First-principles data

tetragonal Zn2NCl [I-42d, #122]
functional: TASK
calculated E_g,dir^TASK − E_g,fund^TASK: 0.00 eV